Calculated properties

## O vacancy with 2 added H atoms near the monoclinic HfO2(001)/amorphous SiO2 interface, 1.5 Å from interface 1, on the monoclinic HfO2 side
DFT-r2SCAN results
remark: one site in one model; the passivant doesn't stay bonded at the defect; includes a wider rearrangement of the stack; its depth differs with its charge; not checked against measurements
binding energy (positive if bound) relative to 2 separate atoms of interstitial H 4.7 Å into the monoclinic HfO2 (Fermi level at the VBM of monoclinic HfO2): 0.69 eV

## clean Cu(111), reaction MeSH → CH3S* + H* (by C-H scission; MeSH = methanethiol), cell footprint 0.88 nm², gas pressure set to 10 Pa
transition-state theory on r2SCAN+rVV10 results
remark: this method missed its lab check on sticking probabilities; with estimated vibrations
log10 of the prefactor of the reaction from the adsorbed state in s⁻¹ (250 °C): 13.0
log10 of the rate constant of the reaction from the adsorbed state in s⁻¹ (250 °C): 0.3

## one Ag atom on free-standing graphene with a divacancy whose 4 rim atoms are each terminated by one H, relaxed adsorption geometry
r2SCAN+rVV10 results
remark: this method missed its lab check
distance from the sheet's mid-plane: 2.63 Å

## dissociative electron attachment to gas-phase Co(CO)2(NO)(PH3) producing Co(CO)(NO)(PH3)⁻ and CO
PBE0-D3(BJ)//ωB97X-D3(BJ) results
remark: not checked against measurements
thermochemical threshold energy at 0 K: 0.40 eV

## adsorbate-free α-Al2O3(0001), ordered monolayer of the carboxylic acid C9H18O2 (R-COOH → RCOO* + H*, R = octyl, H* on a surface anion), surface density 5.11 molecules per nm², 1 in each cell
rev-vdW-DF2 results
remark: this kind of calculation missed its lab check; such changes were mostly too negative
change in work function on coating (the step in the vacuum level, with no band bending): -0.45 eV

## amorphous In-Ga-Zn oxide (In:Ga:Zn = 5:1:6), In atom (bonded to 4 O; 3.42 Å from the defect) at interstitial H (charge -1; as H on metal; nearest metals Zn at 1.9 Å, In at 2.0 Å, In at 2.2 Å, Zn at 3.2 Å and Ga at 3.3 Å)
HSE06 on r2SCAN geometries results
remark: such values missed their lab check, which had only other elements; a learned potential made the glass; usually not the lowest form at this charge
quadrupole coupling C_Q of ¹¹⁵In: 158 MHz

## methylated amorphous SiO2 (a model of SiOCH), with 2.8 Si-CH3 and 1.4 OH per nm², tricarbonyl(trimethylenemethane)ruthenium adsorbed on a full inhibitor layer of (dimethylamino)dimethyl(octyl)silane (bound by SiMe2(nOct)(NMe2) + H* → SiC10H23* + C2H7N; 0.7 per nm²), 1.45 nm² cell
HSE06-D3(BJ)//r2SCAN+rVV10 results
remark: not checked against measurements; one patch of a glass that a learned potential made; the slab may have a lower form
molecular adsorption energy (negative if bound): -0.58 eV

## Cl-terminated m-HfO2(-111) (9.2 Cl nm⁻²), ligand transfer Cl* + Zn(C2H5)2 → C2H5* + ZnCl(C2H5), which hands C2H5 to a top Hf atom (originally bonded to 4 O and 3 Cl), 1.31 nm² surface cell
HSE06-D3(BJ)//r2SCAN+rVV10 results
remark: not checked against measurements; includes the strain of a crowded layer
adsorption energy before reaction (negative if bound): -0.68 eV

## slab model of the cubic ZrO2 (111) surface (Fm-3m, free-standing, 3 cation layers), no adsorbates, symmetry imposed
r2SCAN+rVV10 results
remark: not checked against measurements; keeps its phase only while its symmetry is held
surface stress along the cell's 7.18 Å edge (positive if tensile): 5.65 N/m
surface stress perpendicular to the cell's 7.18 Å edge (positive if tensile): 5.64 N/m
magnitude of the shear surface stress along the cell's 7.18 Å edge: 0.01 N/m

## O-O dimer formed by self-trapped holes (peroxide, defect charge +2) in a-InGaZnO4 prepared at a cooling rate of 270 K/ps, charge +2, as a peroxide ion, with O bonded to Ga at 1.95 Å, Ga at 2.33 Å, In at 2.51 Å, and O bonded to Zn at 1.95 Å, Zn at 2.04 Å
DFT-r2SCAN results
remark: a learned potential made the glass; the holes would rather be in the valence band
O-O bond length: 1.498 Å
highest harmonic wavenumber of the defect's atoms, with the host held: 851 cm-1
mean Bader charge of that O: -0.71 e

## gas-phase reaction Pt(CO)3(NH3) → Pt(CO)3 + NH3
PBE0-D3(BJ) results
Pt-N distance to the leaving ligand in the reactant: 2.488 Å
total Wiberg-Mayer bond order to the leaving ligand: 0.12
relaxed force constant of the bond that breaks: 27 N/m
Bader charge on the leaving ligand in the reactant: 0.13 e
electronic dissociation energy to unrelaxed fragments: 49 kJ/mol

## monoclinic Hf0.5Zr0.5O2 (P21/c) alloyed with Lu and Ta at 12.5% and 12.5% of the metal sites, respectively, 0 GPa, Hf12Zr12Lu4Ta4O64 quasirandom supercell, single configuration
r2SCAN+rVV10 results
remark: not checked against measurements
shortest edge of the pseudocubic cell: 5.106 Å
middle edge of the pseudocubic cell: 5.214 Å
longest edge of the pseudocubic cell: 5.265 Å

## gas-phase addition of HCHO to MoO2Cl2 to form Mo(HCOO)(OH)Cl2
CCSD(T)//ωB97X-D3(BJ) results
remark: not checked against measurements; its basis overbinds saddles with such heavy atoms, so the barrier is probably too low
transition-state enthalpy at 298 K (relative to the separated reactants, triplet path, step 2 of 2): 276.2 kJ/mol

## slab model of the tetragonal Hf0.5Zr0.5O2 (110) surface (P42/nmc, free-standing, 6 cation layers), orientation referred to a 3.6 Å × 3.6 Å × 5.2 Å cell, cation planes alternately Hf and Zr, 1 surface O per 26 Å² on each face replaced with 2 F apiece
r2SCAN+rVV10 results
remark: not checked against measurements; it may have no barrier to the lower form; only metastable
surface stress along the cell's 5.06 Å edge (positive if tensile): 0.85 N/m
surface stress perpendicular to the cell's 5.06 Å edge (positive if tensile): 2.57 N/m
magnitude of the shear surface stress along the cell's 5.06 Å edge: 0.17 N/m

## Te-doped GaN (P63mc, 1.39% of N sites substituted, 6.1×10²⁰ cm⁻³), periodic neutral impurities, r2SCAN lattice of the undoped host
DFT-r2SCAN results
remark: the same calculation in HSE06 missed its lab check
change from spin-orbit coupling in the optical effective mass (undoped host with as many electrons in rigid bands): 0.0 %

## gaseous CoFCl⁺, quintet, cation of: chlorofluorocobalt
ωB97X-D3(BJ) results
harmonic wavenumber (mode 1 of 4 in ascending order): 46 cm-1
harmonic wavenumber (mode 2 of 4 in ascending order): 58 cm-1
harmonic wavenumber (mode 3 of 4 in ascending order): 498 cm-1
harmonic wavenumber (mode 4 of 4 in ascending order): 824 cm-1

## Mo3Cr surface alloy on Mo(110), confined to the top layer
RPBE results
remark: the added element's arrangement is assumed
work function: 4.4 eV

## excess Cu atom in non-crystalline Ge2As3Se5, Fermi level at the middle of the band gap
r2SCAN+rVV10 on r2SCAN geometries results
remark: not checked against measurements; a learned potential made the glass; the guest binds to a flaw of the glass in some cells
most stable charge state: 1 e

## single gas-phase pair of neutral N and Hf atoms, lowest state found, E_int/Vnn, with Vnn the nuclear repulsion energy
scalar-relativistic r2SCAN results
remark: not checked against measurements
screening function (0.5 Å apart): 0.0517
screening function (0.6 Å apart): 0.0341
screening function (0.7 Å apart): 0.0223

## AlH3(N(CH3)3) adsorbed on Al/Sc-terminated Al3Sc(111) precovered with 10.3 Sc per nm², 1.16 nm² cell
rev-vdW-DF2 results
remark: it may split as it lands
shortest bond from adsorbate Al to surface Sc: 2.71 Å
shortest bond from adsorbate H to surface Sc: 1.96 Å
Al-N bond length within the adsorbate: 2.12 Å
C-N bond length within the adsorbate: 1.48 Å
longest Al-H bond length within the adsorbate: 1.92 Å

## clean W(110), (cyclopentadienyl)trimethoxohafnium adsorbed on a full inhibitor layer of (dimethylamino)trimethylsilane (bound by SiMe3(NMe2) → SiC5H14N* + ½ H2; 2.0 per nm²), less one molecule per cell,, 1.48 nm² supercell
transition-state theory on optB88-vdW//r2SCAN+rVV10 results
remark: not checked against measurements; with estimated vibrations
Arrhenius activation energy of molecular desorption (250 °C): 3.04 eV
log10 of the rate constant of molecular desorption in s⁻¹ (150 °C): -11.9
log10 of the rate constant of molecular desorption in s⁻¹ (250 °C): -4.9
log10 of the rate constant of molecular desorption in s⁻¹ (350 °C): -0.2

## the gas-phase dissociative ionization e⁻ + PH2(tBu) → PH(tBu) + H⁺ + 2 e⁻
CCSD(T)//ωB97X-D3(BJ) results
remark: not checked against measurements
thermochemical threshold energy at 0 K: 17.05 eV

## aqueous cleavage of the Si-O bond of SiH-O at a corner of the cage Si4O6, whose other corners bear H (a cluster model of hydrogen silsesquioxane) by OH⁻, extra explicit waters: 3, etchant: 1 M, mechanism: associative
LC-ωPBE-D3(BJ)/SMD//B3LYP-D4 results
remark: this method missed its lab check
Gibbs energy of the reactant complex relative to the separated reactants (25 °C): 41.6 kJ/mol
Gibbs energy of the first intermediate relative to the separated reactants (adduct, 25 °C): 32.8 kJ/mol
Gibbs energy of the second intermediate relative to the separated reactants (adduct, 25 °C): -27.0 kJ/mol
Gibbs energy of the third transition state relative to the separated reactants (Si-O breaks, 25 °C): -18.3 kJ/mol
Gibbs energy of the product complex relative to the separated reactants (25 °C): -86.0 kJ/mol

## Cl abstraction from adsorbed cyclo[C(CH2CH3)(SiCl)CHCHCHCH] giving adsorbed cyclo[C(CH2CH3)(Si)CHCHCHCH] and adsorbed Cl on Ru/Si-terminated CsCl-type RuSi(110)
optB88-vdW//rev-vdW-DF2 results
remark: the same calculation in rev-vdW-DF2 missed its lab check
activation barrier from the adsorbed reactant: 0.76 eV